{"formula": "intermetallic Sc3Zn2Ga4", "sg": "C2/m", "xc": "r2SCAN meta-GGA", "mean atoms-in-molecules (AIM) basin volume for Sc [Å³]": 12.0, "mean atoms-in-molecules (AIM) basin volume for Zn [Å³]": 18.1, "mean atoms-in-molecules (AIM) basin volume for Ga [Å³]": 20.9}
{"formula": "magnesium aluminum oxide Mg3Al14O24", "sg": "Cm", "xc": "r2SCAN meta-GGA", "mean atoms-in-molecules (AIM) basin volume for Mg [Å³]": 5.0, "mean atoms-in-molecules (AIM) basin volume for Al [Å³]": 3.3, "mean atoms-in-molecules (AIM) basin volume for O [Å³]": 13.5}
{"formula": "CaRuSi", "sg": "P4/nmm", "xc": "r2SCAN meta-GGA", "mean atoms-in-molecules (AIM) basin volume for Ca [Å³]": 15.2, "mean atoms-in-molecules (AIM) basin volume for Ru [Å³]": 20.6, "mean atoms-in-molecules (AIM) basin volume for Si [Å³]": 24.1}
{"formula": "Y6InGe2Te3", "sg": "C2/m", "xc": "r2SCAN+rVV10", "mean atoms-in-molecules (AIM) basin volume for Y [Å³]": 17.0, "mean atoms-in-molecules (AIM) basin volume for In [Å³]": 39.8, "mean atoms-in-molecules (AIM) basin volume for Ge [Å³]": 36.2, "mean atoms-in-molecules (AIM) basin volume for Te [Å³]": 40.9}
{"formula": "intermetallic Mg8Ga3Sn2", "sg": "Cmmm", "xc": "r2SCAN meta-GGA", "mean atoms-in-molecules (AIM) basin volume for Mg [Å³]": 8.1, "mean atoms-in-molecules (AIM) basin volume for Ga [Å³]": 40.5, "mean atoms-in-molecules (AIM) basin volume for Sn [Å³]": 56.1}
{"formula": "intermetallic ScTi5Ga3", "sg": "P6_3/mcm", "xc": "r2SCAN meta-GGA", "mean atoms-in-molecules (AIM) basin volume for Sc [Å³]": 11.8, "mean atoms-in-molecules (AIM) basin volume for Ti [Å³]": 13.4, "mean atoms-in-molecules (AIM) basin volume for Ga [Å³]": 24.0}
{"formula": "intermetallic SrPd9Ga2", "sg": "I4_1/amd", "xc": "r2SCAN meta-GGA", "mean atoms-in-molecules (AIM) basin volume for Sr [Å³]": 18.1, "mean atoms-in-molecules (AIM) basin volume for Pd [Å³]": 17.6, "mean atoms-in-molecules (AIM) basin volume for Ga [Å³]": 11.9}
{"formula": "potassium cadmium protactinium chloride KCdPaCl6", "sg": "P-31c", "xc": "r2SCAN+rVV10", "mean atoms-in-molecules (AIM) basin volume for K [Å³]": 21.2, "mean atoms-in-molecules (AIM) basin volume for Cd [Å³]": 24.6, "mean atoms-in-molecules (AIM) basin volume for Pa [Å³]": 20.0, "mean atoms-in-molecules (AIM) basin volume for Cl [Å³]": 34.5}